Formula, Space group, Functional, Remark, Highest-frequency Γ mode without LO–TO splitting [1/cm]
Y5Si3, "P6_3/mcm, #193", r2SCAN, without LO-TO splitting, 289
BaZnZr2N4, Cmcm, r2SCAN, has imaginary modes; without LO-TO splitting, 733
Sr6TaO8, "Fm-3m, #225", r2SCAN, without LO-TO splitting, 673
Na2MgGaF7 weberite, -, r2SCAN, has imaginary modes; without LO-TO splitting, 597